DFT results

| formula | symmetry | system | theory | result | expt. |
|---|---|---|---|---|---|
| orthorhombic KH2PO4 | Fdd2 | Ge substitutional on P (Ge_P), 1 in every 4 substituted | LDA | computed largest spacing between adjacent energy levels near the Fermi level 4.359 eV; computed E_gap (HOMO-LUMO) 0.163 eV | undoped KH2PO4 (I-42d): band gap 6.95 eV (298 K) |
| tetragonal Ti2MoSi2 (titanium molybdenum silicide) | P4/mbm | - | LDA | density of states within about 0.4 eV of the Fermi energy 0.525 states/eV per atom | - |
| monoclinic HgMgZn2Te4 (mercury magnesium zinc telluride) | Pm | - | PBEsol | ΔE_f -0.43 eV/atom | - |
| hexagonal Mg-Yb-Ga compound MgYbGa4 | P-6m2 | - | r2SCAN | ΔE_f -0.45 eV/atom | - |
| tetragonal TlCuS (thallium copper sulfide) | P4/nmm | N substitutional on S (N_S), 1 in every 8 substituted | r2SCAN+rVV10 | energy of substitution 3.02 eV | - |
| monoclinic Sr-Y-Zn-Ga compound SrYZn2Ga2 | C2/m | Ta substitutional on Sr (Ta_Sr), 1 in every 4 substituted | LDA | density of states within about 0.4 eV of the Fermi energy 0.383 states/eV per atom | - |
| orthorhombic Ba3CaTe4 (barium calcium telluride) | Cmmm | neutral O in an interstitial position (O_i), 32-atom simulation cell | BEEF-vdW | computed largest spacing between adjacent energy levels near the Fermi level 1.524 eV; computed E_gap (HOMO-LUMO) 1.524 eV | - |
| rhombohedral ScCrS3 (scandium chromium sulfide) | R-3 | Ca substitutional on Sc (Ca_Sc), 1 in every 6 substituted | HSE06 | computed largest spacing between adjacent energy levels near the Fermi level 1.565 eV; computed E_gap (HOMO-LUMO) 0.034 eV; total magnetization of the cell 17 μB; largest single-site spin moment (m_max) 3.037 μB | - |